Simulation summary

Ti substituting for Al at the Σ3 (112)[1-10] symmetric tilt grain boundary in CsCl-type NiAl, 1.24 solute atoms per nm² by r²SCAN (remark: not checked against measurements) => segregation energy from the same sort of site in bulk NiAl (negative if bound) at the most stable site -0.06 eV
peroxide defect formed by hole self-trapping (charge state +2) in amorphous In-Ga-Zn-O (In:Ga:Zn = 2:3:1), on atoms within a few Å of an O site at the top of the valence band, originally bonded to Ga at 1.86 Å, Zn at 1.88 Å, In at 2.06 Å by r²SCAN (remark: a learned potential made the glass; not checked against measurements, and a related check on crystals missed; a single hole may be bound too weakly; one site in one model; includes a lasting rearrangement of the glass; a lower form of another sort isn't counted; the holes would rather be in the valence band) => effective Hubbard correlation energy U of the defect 0.00 eV
amorphous oxide with a metal composition of In:Ga:Zn = 3:1:2, O atom (neighbours In at 2.12 Å (which has 4 O), In at 2.17 Å (5 O), Zn at 2.18 Å (4 O), In at 2.22 Å (5 O); 2.54 Å from the defect) at interstitial H (charge -1; as H on metal; nearest metals Zn at 1.8 Å, In at 1.8 Å, Ga at 2.3 Å, Zn at 2.6 Å and In at 3.5 Å) by LAK on r2SCAN geometries (remark: such values missed their lab check; a learned potential made the glass; usually not the lowest form at this charge) => ¹⁷O C_Q -2.80 MHz, EFG tensor asymmetry 0.21
Si, substitutional antimony impurity adjacent to a nitrogen interstitial defect, net spin 0 μB at charge +2 and 1 μB at charge +1 by r²SCAN (remark: other motions may carry the capture; one charge would lose its carrier to a band; such barriers missed their lab check, and real ones can be far lower) => electron capture barrier from Marcus theory (initial charge state +2) 1.18 eV
RuSi (Pm-3m, cubic), isolated [110] nanowire with a diameter of 0.48 nm, made, 6 atoms per repeat, as Ru3Si3, 300 K, current along the wire by PBEsol on rescaled r2SCAN geometries (remark: not checked against measurements; gapped, so only thermal carriers conduct and the value is very unsure) => ballistic conductance 0.313 G₀, conductance per unit cross-section in the ballistic limit 0.135 ×10¹⁵ S/m², ballistic G/A as a fraction of the bulk value 0.299, conductivity ratio σ/σ_bulk assuming equal, constant relaxation times 0.0538
4H polytype of SiC (P6₃mc) with boron substituted for 6.25% of its silicon atoms (3.0×10²¹ dopants per cm³), periodic array of neutral dopants, site beside 4 C (hexagonal), at the undoped r2SCAN lattice, site symmetry 3m, no spin-orbit coupling by r²SCAN (remark: not checked against measurements; another form is close in energy, and other methods may prefer it; the Fermi level is uncertain) => distance of E_F below the VB edge 0.345 eV, distance of the Fermi level below the bottom of the conduction band 2.871 eV
amorphous oxide with a metal composition of In:Ga:Zn = 2:1:2, Ga atom (bonded to 5 O at 1.89 to 2.08 Å), defect-free, quenched sample 2 by r²SCAN (remark: such values missed their lab check; a learned potential made the glass) => ⁷¹Ga QCC (C_Q) 13.7 MHz, EFG tensor asymmetry 0.30
isolated neutral Ti–Sb atom pair, lowest electronic state found, positive if the Sb end is positive by scalar-relativistic r2SCAN => dipole moment at R = 0.25 Å 0.17 D, dipole moment at R = 0.3 Å 2.12 D, dipole moment at R = 0.35 Å 1.28 D, dipole moment at R = 0.4 Å 1.04 D, dipole moment at R = 0.45 Å -1.63 D, dipole moment at R = 0.5 Å -5.14 D
amorphous Si3N4 surface terminated with 4.3 NH2 and 4.3 NH per nm², etch step (*N)3Si(NH2) + HF(g) → (*N)2SiF(NH2) + *NH (HF breaking the Si-N back bond, with a neighbouring group of the surface as the proton's relay), at the Si that starts bonded to N at 1.72, N at 1.75, N at 1.77 and N at 1.77 Å, whose 1.77 Å bond breaks, 1.16 nm² cell by r2SCAN+rVV10 (remark: its edge-sharing tetrahedra may be unusually reactive; one patch of a glass that a learned potential made; one site of one small amorphous model; the surface is metastable, as it has a lower form) => outward supercell dipole with surface-bound products minus that of the starting surface -0.14 e Å
intermediate in the aqueous cleavage of the Ge-H bond of GeH(GeH3)2-H (a cluster model of germanium) by OH⁻, 3 further explicit waters, etchant at 1 mol/L, direct path with no adduct; at this point: with the bond broken and a new group on the center by B3LYP-D4/C-PCM => Ge(central)–H(leaving) bond length 3.578 angstrom, Ge-O bond length (entering group) 1.831 angstrom, angle subtended at the central atom by the added group and the leaving group 40 deg
N diffusion into the Rh(100) surface, 1.7 N atoms/nm², from its most stable site up to 2.15 Å deep to that 2.15 to 4.3 Å deep by rev-vdW-DF2 + harmonic transition-state theory => log10 of the rate coefficient in 1/s at 200 °C -7.8, log10 of the rate coefficient in 1/s at 300 °C -4.2, log10 of the rate coefficient in 1/s at 400 °C -1.6
the gas-phase reaction V(SiMe3)Cl3 → VCl3 + SiMe3 by PBE0-D3(BJ) (remark: not checked against measurements) => enthalpy of bond dissociation at 298 K 156.4 kJ/mol, reaction entropy ΔS_r (298 K, 1 bar) 171 J/(mol K)
a single Ir adatom at an A step (with a square microfacet), with Mg in every second site of its edge, of Ir(111) by r2SCAN+rVV10 (remark: the adatom is metastable, as it's lower once it enters or rearranges the surface; the added element's arrangement is assumed) => distance to the nearest Ir atom at the step's foot 2.50 angstrom, Bader charge at the foot of the step -0.39 e, absolute value of the Hirshfeld magnetic moment at the step's foot 0.19 Bohr magnetons
the aqueous cleavage of the Nb-O bond of NbO(OH)2-ONbO(OH)2 (a cluster model of Nb2O5) by HCl, 3 further explicit waters, etchant at 1 mol/L, its parts already together, a path on which the metal first binds the new group by PBE0-D3(BJ)/SMD//B3LYP-D4 (remark: this method missed its lab check; the metal has fewer neighbors than in many solids, so may react far more easily than its film; the metal may hold too few waters; ωB97M-V's barriers on metals are below measured ones; forms with a further bridge, which can be much lower, were left out) => free energy of activation ΔG_act (25 °C, max. rise from reactants or any prior minimum) 43.5 kJ/mol, log10 of the per-bond transition state theory rate in s⁻¹ at 25 °C with 1 M preformed etchant complex 5.2
gas-phase ion-pair formation e⁻ + RhMe(CO)3 → Rh(CO)3⁺ + CH3⁻ + e⁻ by PBE0-D3(BJ)//ωB97X-D3(BJ) (remark: not checked against measurements) => thermodynamic threshold (T = 0 K) 9.90 eV
the reaction NH3* + F* → NH2* + HF* on Si-terminated IrSi(011) (axes b < a < c) by harmonic transition-state theory on r2SCAN+rVV10//rev-vdW-DF2 (remark: the same calculation in rev-vdW-DF2 missed its lab check on barriers; no saddle was found on the path) => lg(k_f/s⁻¹) at 200 °C, site-normalised, unit coverages -5.1, lg(k_f/s⁻¹) at 300 °C, site-normalised, unit coverages -2.0, lg(k_f/s⁻¹) at 400 °C, site-normalised, unit coverages 0.2
freestanding (100)-oriented brookite (Pbca) TiO2 film 6 cation layers thick, indexed on a 9.2 × 5.4 × 5.1 Å cell, with 1 HCl taken up on each face per 28 Å² cell by HSE06 on r2SCAN+rVV10 geometries (remark: not checked against measurements; these methods wrongly put other TiO2 phases below rutile) => energy with respect to bulk rutile (P42/mnm) and gas-phase HCl at 0 K 64.3 meV per cation, relative energy of the corresponding bulk phase (bulk rutile, P42/mnm, taken as zero) -41.7 meV per cation
gas-phase dissociation AsH2Ph → AsHPh + H by r2SCAN-D4//ωB97X-D3(BJ) (remark: not checked against measurements) => 0 K bond dissociation energy 2.84 eV
amorphous oxide with a metal composition of In:Ga:Zn = 5:1:3, O atom (bonded to 3 In; 2.77 Å from the defect) at an O vacancy holding one H (charge +1; as H on metal; the missing O was bonded to 1 Ga and 2 Zn; nearest metals Ga at 1.9 Å, Zn at 2.0 Å, Zn at 2.3 Å, In at 3.0 Å and Ga at 3.4 Å) by LAK on r2SCAN geometries (remark: such values missed their lab check; a learned potential made the glass) => ¹⁷O C_Q 5.10 MHz
reaction BF(OH)2(g) + e⁻ → BF(OH)(g) + OH⁻(g) by ωB97M-V//ωB97X-D3(BJ) (remark: not checked against measurements) => thermodynamic threshold (T = 0 K) 4.68 eV
quartz (SiO2) (P3221, trigonal), oxygen–silicon divacancy, charge +1, spin 1/2, about C1 symmetry, nucleus: Si with 4 O at 1.58 to 1.89 Å, 2.84 Å from the atom with the most spin by HSE06 (remark: this charge is never the stable one) => atomic spin population (Voronoi partitioning) -0.001 electrons, net s-electron spin within the atom's projector augmented-wave sphere -0.001 electrons, PAW-sphere p spin population of the atom -0.002 electrons, atomic d spin population ρ_d (PAW sphere) 0.001 electrons
gallium-doped Hf0.5Zr0.5O2 in the polar Pca2_1 phase, Ga on 6.25% of cation sites with compensating V_O on 1.56% of O sites, (001) film at -2% biaxial strain, one quasi-random Hf15Zr15Ga2O63 cell, lowest unconstrained path found for polarization reversal in 32 formula units by r²SCAN (remark: not checked against measurements; the path passes a structure below both polar states) => ferroelectric switching barrier 33.2 meV per formula unit
amorphous InGaO_x (In/Ga = 1/2), metal with a share of the trapped electrons at an O vacancy holding one H (charge -1; with two electrons trapped on metals) by HSE06 ΔSCF on r2SCAN geometries (remark: not checked against measurements; a learned potential made the glass; without the cell's charged background, about 0.2 eV higher per unit of positive charge; some sites may ionize in a larger cell; most sites are probably less stable than at charge +1) => mean In 3d core-level binding-energy shift over 8 In sites (relative to the In mean in the defect-free film) -0.51 eV, minimum In 3d core-level binding-energy shift over 8 In sites (relative to the In mean in the defect-free film) -1.10 eV, highest indium 3d binding-energy shift among the 8 sites occupied by indium, with that element's mean in the defect-free film taken as zero 0.05 eV
gas-phase reaction TiCp2Cl2 + HF → TiCp2FCl + HCl by ωB97M-V//PBE0-D3(BJ) (remark: not checked against measurements) => ΔrH(298 K) -13.4 kJ/mol, reaction Gibbs energy, Δ_rG, at T = 298 K and p = 1 bar -17 kJ/mol, reaction Gibbs energy, Δ_rG, at T = 500 K and p = 1 bar -19 kJ/mol, reaction Gibbs energy, Δ_rG, at T = 700 K and p = 1 bar -21 kJ/mol